Computed values

We ran GGA-PBEsol on a neutral Pt_Co center in Co2PtTe4 (cobalt platinum telluride) (space group Fd-3m, cubic) (28-atom cell, μi = μi(pure element)) and found that its energy of formation is -0.30 eV.
We ran SOGGA on a neutral O_i center in intermetallic ScZr7 (space group Immm, orthorhombic) (zirconium-rich, 24 atoms/cell) (remark: doubtful: it includes the strain energy of another functional's geometry) and found that its energy of formation is -5.84 eV.
We ran LDA on a Hg_Au center (4-fold site) in intermetallic Ba2PdAu3Zn4 (space group P-4m2, tetragonal) (substituted fraction x = 1/12) (remark: doubtful: it includes the strain energy of another functional's geometry) and found that its substitutional energy is 0.49 eV.
When ZnCu4NiSe8 (zinc copper nickel selenide) (space group R3m, rhombohedral) is calculated with PET-OMat-S (machine-learned potential), the polycrystalline shear modulus in the Voigt-Reuss-Hill approximation is 8.78 GPa, the Young's modulus E in the Hill approximation is 25.39 GPa, the maximum zone-centre phonon frequency ω_max of the modelled cell is 236.9 cm^-1, the formation energy referenced to the F-43m phases of Zn5NiSe8 and Cu5NiSe8 is 3.763 meV atom⁻¹, the VRH Poisson's ratio is 0.447 and the longitudinal wave velocity of the polycrystalline aggregate is 3.854 km/s.
We ran HSE06 on the (110) surface plane of intermetallic Pt3Ag5 (space group P4/mmm, tetragonal) (5.9 Å thick film) and found that its calculated band gap Eg is 0.00 eV.
When a (110) thin film of intermetallic TiRh8 (approx. thickness: 11 Å, orientation: {100} (parent cubic basis)) is calculated with BLYP, the DOS within ~0.2 eV of EF is 1.388 states/eV per atom.
When a Sn_Si center in Ti2CSi MAX phase (substituted fraction x = 1/8) is calculated with mTASK, the DOS within ~0.4 eV of EF is 0.337 states/eV per atom.
We ran r²SCAN+D3(BJ)+SOC on a neutral v_Sb center in Au4GaSnSb2 (gold gallium tin antimonide) (space group I4/mmm, tetragonal) (32-atom cell, μi = μi(pure element)) (remark: doubtful: it includes the strain energy of another functional's geometry) and found that its energy of formation is 1.40 eV.
We ran BLYP on Co5NiSe8 (space group I-4m2) and found that its DOS within ~0.4 eV of EF is 0.652 states/eV per atom.
We ran PBEsol0 on an As_Se center (next to 1 Be) in MgBeSe2 (magnesium beryllium selenide) (space group Cm, monoclinic) (substituted fraction x = 1/24) (remark: doubtful) and found that its calculated largest gap near EF is 1.964 eV.
We ran GGA-PBEsol on SrRhAs (space group P213) and found that its lowest zone-center optical phonon frequency (negative if imaginary) is 54.72 cm^-1.
When Al5N2PAs2 (space group Imm2, orthorhombic) is calculated with r²SCAN, the calculated band gap Eg is 0.00 eV.
We ran r²SCAN on the (11-20) surface plane of δ-Al3Pd2 (space group P-3m1, trigonal) (6.3 Å thick film) and found that its surface energy is 1.50 J/m^2.
We ran r²SCAN on Ba2PN3 (space group Cmcm, orthorhombic) (remark: doubtful) and found that its hole effective mass mh* harmonically averaged over directions is 1.134 m_0.
When the (100) surface plane of intermetallic CoPdNi2 (space group I-4m2, tetragonal) (3.6 Å thick film) is calculated with rMS-RPBEl (remark: doubtful: it includes the strain energy of another functional's geometry), the surface energy is 1.99 J/m^2.
When a neutral v_P center in Fr2AsP2 (space group Fmmm, orthorhombic) (periodic cell with 30 atoms) is calculated with r²SCAN, the mean outward displacement of first-shell atoms from the defect site is -0.001 Å and the largest displacement of a host atom is 0.097 Å.
We ran HSE06 on the (110) surface plane of intermetallic TaRuCoGa (space group F-43m, cubic) (8.5 Å thick film) (remark: doubtful: it includes the strain energy of another functional's geometry) and found that its surface energy is 2.49 J/m^2.
We ran GGA-PBEsol on a neutral v_Ta center (next to 6 P) in Nb2TaAsP2 (space group Imm2, orthorhombic) (48-atom cell, μi = μi(pure element)) and found that its energy of formation is 4.75 eV.
We ran GGA-PBEsol on a neutral Cu_i center in BeZnSe2 (beryllium zinc selenide) (space group Cm, monoclinic) (32-atom cell, μi = μi(pure element)) and found that its energy of formation is 3.01 eV.
We ran GGA-PBEsol on a Se_Bi center in intermetallic BaMn2Bi2 (space group I4/mmm, tetragonal) (substituted fraction x = 1/10) (remark: not the ground state; doubtful: it relaxed to a cell whose proportions differ from the given one's by over 8%) and found that its substitutional energy is -1.38 eV.
When a neutral Fe vacancy in RuFeTe4 (space group P2/m) (24-atom cell, from the pure elements) is calculated with LDA (remark: doubtful: it includes the strain energy of another functional's geometry), the energy of formation is 1.14 eV.
We ran GGA-PBEsol on the (110) surface of Y3AlN (space group Cmcm) (6.8 Å film) and found that its work function is 2.54 eV.
When Y5S6 (yttrium sulfide) (space group C2/m, monoclinic) is calculated with GGA-PBEsol, the DOS within ~0.4 eV of EF is 0.338 states/eV per atom.
When a neutral Se_Mo center (site 2 of 3) in Mo3TaSe7Te (space group P3m1, trigonal) (periodic cell with 36 atoms) is calculated with rVV10, the DOS within ~0.4 eV of EF is 0.367 states/eV per atom.
We ran MACE-MPA-0 (machine-learned potential) on Ti2Pd2AlSb (titanium palladium aluminum antimonide) (space group I-42d, tetragonal) and found that its V/N is 18.9 Å³ per atom.
When Ga7InSe5S3 (space group P1, triclinic) is calculated with vdW-DF2, the calculated largest gap near EF is 0.904 eV and the calculated HOMO-LUMO gap is 0.904 eV.
We ran vdW-DF2 on a P_O center (4-fold site) in 6H-Ta2Ba4O9 (space group P6_3/m, hexagonal) (substituted fraction x = 1/18) (remark: doubtful: it includes the strain energy of another functional's geometry) and found that its substitutional energy is 5.54 eV.
We ran PET-MAD-S 1.6 (machine-learned potential) on Y3PtPd2Sn3 (space group P-62m) and found that its V/N is 21.8 Å³ per atom.
We ran PET-MAD-S 1.6 (machine-learned potential) on a neutral v_Zr center (site 1 of 2) in HfZr2TaSe8 (hafnium zirconium tantalum selenide) (space group P2/m, monoclinic) (24-atom cell, μi = μi(pure element)) (remark: doubtful: it includes the strain energy of another functional's geometry) and found that its energy of formation is 7.63 eV.
We ran r²SCAN on the (100) surface plane of HfAgGe2 (hafnium silver germanide) (space group P4/nmm, tetragonal) (5.8 Å thick film) and found that its work function is 4.43 eV.
When a two-dimensional crystal of ZrSHCl (space group R3m, rhombohedral) (2 ML) is calculated with HSE06+D3 (remark: doubtful), the ionization energy is 7.34 eV.
When the (110) surface of Sc2RuNi (space group P4/mmm) (11.2 Å film) is calculated with HSE06 (remark: doubtful: it includes the strain energy of another functional's geometry), the surface energy is 1.97 J/m^2.